{"compound": "Y3Sb2S (10-10)", "space_group": "P-3m1", "system": "14.4 Å thick film", "method": "DFT-LDA", "remark": "doubtful", "N(E) within ~0.2 eV of E_F [states/eV per atom]": 0.472}
{"compound": "ordered ZnS0.8Te0.2", "space_group": "I-4", "system": "neutral H interstitial defect (H_i), supercell size: 30 atoms", "method": "HSEsol", "remark": "doubtful", "calculated widest band gap in the vicinity of the Fermi level [eV]": 1.277}